According to rev-vdW-DF2, the band of the O-C stretch of CH3 bonded to O (mixed with the C-C stretch of CH2 bonded to C and Si; 3 modes per cell) at the reacting site after the step Si-H* + Si(nPr)(OMe)3 → Si-Si(nPr)(OMe)2* + MeOH on Si(100)-(2×1), with one H on each dimer atom (1.2 nm² cell) (remark: not checked against measurements; the product may have lower forms) has an absolute IR intensity A per cell (E-field perpendicular to the surface) of 38 km/mol. At the PBEsol level, the band of the bend of OH bonded to two Zr (mixed with the antisymmetric Zr-O stretch of OH bonded to two Zr; symmetric Zr-O stretch of OH bonded to two Zr; the 4th highest in wavenumber of 4 such; 5 modes per cell) on hydroxylated (001) surface of monoclinic ZrO2 with 7.5 bridging OH groups per nm² (1.1 nm² cell) (remark: not checked against measurements; less sure, as it couples to atoms that were held) shows an absolute IR intensity A per cell (E-field perpendicular to the surface) of 0.5 km/mol. At the rev-vdW-DF2 level, the band of the C-N stretch of NH bonded to C and Ru (mixed with the bend of CH bonded to two C and Ru; one mode per cell) at the reacting site after the step aniline → NHPh* + H* (aniline dissociates at a bond to H) on adsorbate-free Ru(0001) (1.0 nm² cell) (remark: not checked against measurements; the product may have lower forms) shows an absolute IR intensity A per cell (E-field perpendicular to the surface) of 1.2 km/mol. According to PBEsol, the band of the Si-O stretch of O bonded to Hf and Si (mixed with the Hf-O stretch of O bonded to Hf and Si; one mode per cell) at the reacting site before the step Hf-O-H* + SiMe3(NMe2) → Hf-O-SiMe3* + HNMe2 (earlier: HfCl4 binds at O-H and loses Cl as HCl, then H2O replaces the grafted group's Cl with OH, releasing HCl (three times)) on α-cristobalite SiO2(101) with a single-silanol density of 4.9 nm⁻² (1.6 nm² cell) (remark: not checked against measurements; rough, from few k-points) has an IR band intensity per simulation cell (sum over both field directions parallel to the surface) of 100 km/mol. At the rev-vdW-DF2 level, the band of the antisymmetric C-H stretch of CH3 bonded to N (2 modes per cell) at the reacting site before the step NMe2* + H* → HNMe2 (earlier: HNMe2 dissociates at a bond to H) on adsorbate-free Rh(111) (1.0 nm² cell) (remark: not checked against measurements) shows an absolute IR intensity A per cell (E-field perpendicular to the surface) of 0.0 km/mol. According to r²SCAN+rVV10, the band of the Si-N stretch of NH2 bonded to Si (the higher in wavenumber of 2 such; 2 modes per cell) at the reacting site after the step N-H* + Hf(NMe2)4 → N-Hf(NMe2)3* + HNMe2 on β-Si3N4(0001) with 6.0 NH2/nm² and 6.0 NH/nm² (1.5 nm² cell) (remark: not checked against measurements; the product may have lower forms) has an absolute IR intensity A per cell (E-field perpendicular to the surface) of 19 km/mol. At the r²SCAN+rVV10 level, the band of the Si-S stretch of S bonded to Ge and Si (one mode per cell) at the reacting site after the step S-H* + SiMe3(NMe2) → S-SiMe3* + HNMe2 on SH/H-terminated Ge(100)-(2×1) (one of each per dimer, all SH on the same side of the dimer row) (1.3 nm² cell) (remark: not checked against measurements; the product may have lower forms) shows an absolute IR intensity A per cell (E-field perpendicular to the surface) of 25 km/mol. At the r²SCAN+rVV10 level, the band of the Si-H stretch of SiH bonded to two Ge and Si (one mode per cell) at the reacting site before the step Si-H* + MoO2Cl2 → Si-MoO2Cl* + HCl on hydrogen-terminated Si0.5Ge0.5(100) (2×1 reconstruction, one hydrogen atom at each end of every dimer) (1.2 nm² cell) (remark: not checked against measurements; one random arrangement of the alloy) shows an absolute IR intensity A per cell (E-field perpendicular to the surface) of 19 km/mol. At the rev-vdW-DF2 level, the band of the skeletal bend at CH bonded to two C and Ru (mixed with the bend of CH bonded to two C and Ru; skeletal bend at Ru bonded to five C and four W; the higher in wavenumber of 2 such; 2 modes per cell) at the reacting site after the step RuCp2 → Ru(C5H5)* + C5H5* on adsorbate-free W(110) (1.1 nm² cell) (remark: not checked against measurements; the product may have lower forms) shows an absolute IR intensity A per cell (E-field perpendicular to the surface) of 0.3 km/mol. At the PBEsol level, the band of the O-H stretch of weakly hydrogen-bonded OH bonded to Mo and Si (2 modes per cell) at the reacting site after the step O-H* + MoO2Cl2 → O-MoO2Cl* + HCl on 4H-SiC(0001), with one OH on each top Si atom (1.0 nm² cell) (remark: not checked against measurements; an idealized termination; the product may have lower forms; rough, from few k-points) shows an IR band intensity per simulation cell (sum over both field directions parallel to the surface) of 840 km/mol. At the r²SCAN+rVV10 level, the band of the rock of CH3 bonded to Si (mixed with the antisymmetric Si-C stretch of CH3 bonded to Si; the 3rd highest in wavenumber of 3 such; one mode per cell) at the reacting site after the step SiMe3(NMe2) → SiMe3* + NMe2* on bare MgO(100) surface (1.4 nm² cell) (remark: not checked against measurements; the product may have lower forms) shows an absolute IR intensity A per cell (E-field perpendicular to the surface) of 0.0 km/mol. At the r²SCAN+rVV10 level, the band of the antisymmetric C-H stretch of CH3 bonded to Si (6 modes per cell) at the reacting site after the step O-H* + SiMe3(NMe2) → O-SiMe3* + HNMe2 on amorphous HfO2 with a surface OH density of 6.7 nm⁻² (1.2 nm² cell) (remark: not checked against measurements; one small patch, and a learned potential made the glass; the product may have lower forms) shows an absolute IR intensity A per cell (E-field perpendicular to the surface) of 30 km/mol. At the r²SCAN+rVV10 level, the band of the bend of OH bonded to Hf and two La (the 3rd highest in wavenumber of 4 such; one mode per cell) at the reacting site before the step O-HfCl3* + H2O → O-HfCl2(OH)* + HCl (earlier: HfCl4 binds at O-H and loses Cl as HCl) on hydroxylated hexagonal La2O3(0001) surface with 10.0 OH/nm² (1.2 nm² cell) (remark: not checked against measurements; one of several forms of this termination; less sure, as it couples to atoms that were held) shows an absolute IR intensity A per cell (E-field perpendicular to the surface) of 23 km/mol. According to PBEsol, the band of the O-H stretch of weakly hydrogen-bonded OH bonded to two Al (the lower in wavenumber of 2 such; one mode per cell) at the reacting site before the step O-SiMe3* + TiCl4 → O-TiCl3* + SiMe3Cl (earlier: SiMe3(NMe2) binds at O-H and loses NMe2 as HNMe2) on hydroxylated α-Al2O3(0001), with 15.3 bridging OH per nm² (1.4 nm² cell) (remark: not checked against measurements) has an absolute IR intensity A per cell (E-field perpendicular to the surface) of 50 km/mol. According to PBEsol, the band of the bend of SH bonded to three Zn (the higher in wavenumber of 2 such; one mode per cell) at the reacting site after the step S-H* + HfCl4 → S-HfCl3* + HCl on zinc-blende ZnS(110), with one H2S for each top Zn, a third of them split into SH and H (1.2 nm² cell) (remark: not checked against measurements; the product may have lower forms; rough, from few k-points) has an IR band intensity per simulation cell (sum over both field directions parallel to the surface) of 34 km/mol.